GGA-PBEsol run on Sr2Sc2O5 in C2/m, monoclinic, O_i^{×}, 36-atom supercell, referenced to the pure elements finished: defect formation energy = -0.3 eV
r2SCAN+SOC run on Na16Ba6N in Im-3m, neutral Ba interstitial, 46-atom cell, from the pure elements (remark: doubtful: it includes the strain energy of another functional's geometry) finished: defect formation energy = 1.0 eV
GGA-PBEsol run on In3Ga2AlSb6 in P2, monoclinic, O_i^{×}, 24-atom supercell, referenced to the pure elements finished: defect formation energy = -2.1 eV
r2SCAN+SOC run on La2Rh3AuSb4 in P-4m2, neutral Au-on-Sb antisite (site 3 of 3), 30-atom cell, from the pure elements (remark: doubtful: it includes the strain energy of another functional's geometry) finished: defect formation energy = 1.5 eV